CsAg2SbTe4 (I-42m, #121) by PBEsol -> formation energy from the elements -0.1 eV atom⁻¹
Zr2TiSiO8 (Cmmm, #65) by MACE-MPA-0 (machine-learned potential) -> formation energy from the elements -3.1 eV atom⁻¹
TiAl2 (Fm-3m) by PET-OMat-S (machine-learned potential) -> formation energy from the elements 0.2 eV atom⁻¹
WSnS2Se2, atomically thin sheet by PBE -> formation energy from the elements -0.3 eV atom⁻¹
Ba2NbSnO6 (P4/mmm, #123) by MACE-MPA-0 (machine-learned potential) -> formation energy from the elements -2.6 eV atom⁻¹
MnGa2SnO6 (P-6m2) by PBEsol -> formation energy from the elements -1.5 eV atom⁻¹
Y2PbTiO6 (R32, #155) by PBE (remark: doubtful: it includes the strain energy of another functional's geometry) -> formation energy from the elements -2.6 eV atom⁻¹
La2PbTiO6 (R-3, #148) by SevenNet-l3i5 (machine-learned potential) -> formation energy from the elements -2.8 eV atom⁻¹
AuGaO2 (P4mm) by rev-vdW-DF2 -> formation energy from the elements -0.4 eV atom⁻¹
Al3GaS6 (R3, #146) by PBE -> formation energy from the elements -0.9 eV atom⁻¹
Ti2MoFe (P2/m, #10) by PBE -> formation energy from the elements -0.1 eV atom⁻¹
InGaO3 (R32, #155) by LDA -> formation energy from the elements -2.0 eV atom⁻¹
PtSe2 (Pa-3) by PBE+D3(BJ) -> formation energy from the elements -0.2 eV atom⁻¹
Cd4Zn2S3Se3 (P3m1, #156) by revTPSS (remark: doubtful: it includes the strain energy of another functional's geometry) -> formation energy from the elements -0.6 eV atom⁻¹
CdHgZnTe3 (Cm, #8) by PET-OMAD-S (machine-learned potential) -> formation energy from the elements -0.3 eV atom⁻¹
PtSn4 (Ccce, #68) by r2SCAN (remark: doubtful: it includes the strain energy of another functional's geometry) -> formation energy from the elements -0.2 eV atom⁻¹
Co2NiSi6 (Cmcm, #63) by PBE+D2 (remark: doubtful: it includes the strain energy of another functional's geometry) -> formation energy from the elements -0.5 eV atom⁻¹
SrFeBO4 (Ccc2, #37) by PBE+U -> formation energy from the elements -2.7 eV atom⁻¹
CaZrO2S (P4/mmm) by PBE -> formation energy from the elements -2.6 eV atom⁻¹
MgCd2HgS4 (P3m1, #156) by PBEsol -> formation energy from the elements -0.7 eV atom⁻¹
VFe3P4O16 (Pm, #6) by PBE+U -> formation energy from the elements -2.4 eV atom⁻¹
InB2N3 (P3m1, #156) by PBE -> formation energy from the elements 0.0 eV atom⁻¹
TaWS4, sheet by PBE -> formation energy from the elements -0.9 eV atom⁻¹
Cu3Al (Pmmm, #47) by r2SCAN -> formation energy from the elements -0.2 eV atom⁻¹; vs experimental value: Cu3Al (phase not stated): formation enthalpy = -0.182 eV/atom (298 K)